r²SCAN+rVV10 run on a free-standing (101) film of 8 cation layers cut from polar orthorhombic (Pca21) ZrO2, polar axis c, with 1 HCl taken up on each face per 37 Å² cell, faces named by its polarization as cut (remark: not checked against measurements; the film left that phase as it relaxed, and what it became depends on the search; sensitive to the arrangement of H) finished: vacuum level on the side the polarization points toward minus that on the opposite side = 0.06 eV
r²SCAN+rVV10 run on freestanding Hf0.5Zr0.5O2 membrane with (001) faces and 6 cation layers, derived from the polar oIII polymorph (Pca2_1), polar axis along c, alternating Hf/Zr layers, 1 F⁻ added to the positive face and 1 F substituted for O on the negative face per 1×2 cell (53 Å²) (remark: not checked against measurements) finished: vacuum level on the side the polarization points toward minus that on the opposite side = 0.39 eV